With PBEsol, we obtain for In2SbAs in P-4m2 (+0.5% uniaxial strain along [110]) a volume of 31.4 Å³/atom.
With HSEsol, we obtain for orthorhombic BaZn2Si in Pmmn, No. 59 a volume of 21.8 Å³/atom.